First-principles data

SevenNet-l3i5 (machine-learned potential) run on face-centered cubic Ru finished: shear modulus (Hill average) = 91.81 GPa, Young's modulus (Hill average) = 251.3 GPa, elastic constant C11 = 393.6 GPa, elastic constant C12 = 280.9 GPa, elastic constant C44 = 127.4 GPa, Poisson's ratio (Hill average) = 0.368; vs expt.: Ru (P63/mmc): Young's modulus = 414 GPa (static); Ru (hcp, P63/mmc): shear modulus = 173 GPa (298 K, annealed), Poisson's ratio = 0.25 (298 K, annealed)
PET-MAD-S 1.6 (machine-learned potential) run on TaWMoP3 (space group P3m1) finished: shear modulus (Hill average) = 120.5 GPa, Young's modulus (Hill average) = 301.9 GPa, elastic constant C11 = 313.0 GPa, elastic constant C12 = 106.5 GPa, elastic constant C13 = 150.7 GPa, elastic constant C33 = 420.2 GPa
PET-OMat-S (machine-learned potential) run on YScIn2N4 (space group Fmmm) finished: shear modulus (Hill average) = 90.89 GPa, Young's modulus (Hill average) = 229.2 GPa, highest zone-centre vibration of the computed cell = 574.9 cm⁻¹, energy relative to the Pmm2 order with 46% unlike pairs = 9.177 meV/atom, Poisson's ratio (Hill average) = 0.261, longitudinal speed of sound in a polycrystal = 6.508 km/s
MACE-MPA-0 (machine-learned potential) run on Co2CuAl2 (space group #156) finished: shear modulus (Hill average) = 48.39 GPa, Young's modulus (Hill average) = 128.6 GPa, elastic constant C11 = 195.7 GPa, elastic constant C12 = 112.8 GPa, elastic constant C13 = 60.70 GPa, elastic constant C33 = 264.9 GPa
PET-OMat-S (machine-learned potential) run on ScMoC2 (space group #194) finished: shear modulus (Hill average) = 141.1 GPa, Young's modulus (Hill average) = 348.7 GPa, elastic constant C11 = 433.5 GPa, elastic constant C12 = 87.30 GPa, elastic constant C13 = 147.6 GPa, elastic constant C33 = 348.0 GPa
EAM (force field) run on Co7PtPd6 (space group #123) finished: shear modulus (Hill average) = 64.27 GPa, Young's modulus (Hill average) = 173.8 GPa, elastic constant C11 = 299.6 GPa, elastic constant C12 = 120.0 GPa, elastic constant C13 = 172.9 GPa, elastic constant C33 = 230.7 GPa
PET-MAD-S 1.6 (machine-learned potential) run on Nb3Mo5 (space group #12) finished: shear modulus (Hill average) = 70.54 GPa, Young's modulus (Hill average) = 183.8 GPa
PET-OMAD-S (machine-learned potential) run on Cs2TaBiS6 (space group #225) finished: shear modulus (Hill average) = 17.59 GPa, Young's modulus (Hill average) = 47.14 GPa, elastic constant C11 = 113.2 GPa, elastic constant C12 = 17.05 GPa, elastic constant C44 = 7.57 GPa
GGA-PBE run on ordered Mg0.5Zn0.5O (space group #166) finished: shear modulus (Hill average) = 74.74 GPa, Young's modulus (Hill average) = 193.5 GPa, energy relative to the Pmn21 structure = 42.68 meV/atom
PET-OMat-S (machine-learned potential) run on InScN2 (space group P3m1) finished: shear modulus (Hill average) = 45.17 GPa, Young's modulus (Hill average) = 120.6 GPa, elastic constant C11 = 201.1 GPa, elastic constant C12 = 102.8 GPa, elastic constant C13 = 100.5 GPa, elastic constant C33 = 126.2 GPa
GGA-PBEsol run on Ca2TiSnO6 (space group P4/mmm) finished: shear modulus (Hill average) = 95.07 GPa, Young's modulus (Hill average) = 241.4 GPa, elastic constant C11 = 299.2 GPa, elastic constant C12 = 135.7 GPa, elastic constant C13 = 93.07 GPa
MACE-MPA-0 (machine-learned potential) run on Cd3MnS4 (space group #25) finished: shear modulus (Hill average) = 14.81 GPa, Young's modulus (Hill average) = 40.58 GPa, highest zone-centre vibration of the computed cell = 295.6 cm⁻¹, Poisson's ratio (Hill average) = 0.370, longitudinal speed of sound in a polycrystal = 4.090 km/s, transverse speed of sound in a polycrystal = 1.857 km/s
PET-OMat-S (machine-learned potential) run on SnSi3 (space group P3m1) finished: shear modulus (Hill average) = 41.11 GPa, Young's modulus (Hill average) = 102.7 GPa, elastic constant C11 = 123.1 GPa, elastic constant C12 = 44.43 GPa, elastic constant C13 = 32.57 GPa, elastic constant C33 = 148.8 GPa
MACE-MPA-0 (machine-learned potential) run on HfW5CN5 (space group #156) finished: shear modulus (Hill average) = 170.6 GPa, Young's modulus (Hill average) = 448.8 GPa, elastic constant C11 = 597.9 GPa, elastic constant C12 = 309.8 GPa, elastic constant C13 = 265.5 GPa, elastic constant C33 = 778.8 GPa
PET-OMat-S (machine-learned potential) run on ordered InP0.5Sb0.5 (space group #21) finished: shear modulus (Hill average) = 22.27 GPa, Young's modulus (Hill average) = 58.83 GPa, Poisson's ratio (Hill average) = 0.321, longitudinal speed of sound in a polycrystal = 3.625 km/s, transverse speed of sound in a polycrystal = 1.863 km/s, elastic Debye temperature = 213.2 K
PET-OMAD-S (machine-learned potential) run on Nb4Zr2C3 (space group #12) finished: shear modulus (Hill average) = 57.07 GPa, Young's modulus (Hill average) = 153.0 GPa, Poisson's ratio (Hill average) = 0.341, longitudinal speed of sound in a polycrystal = 5.647 km/s, transverse speed of sound in a polycrystal = 2.776 km/s, elastic Debye temperature = 378.8 K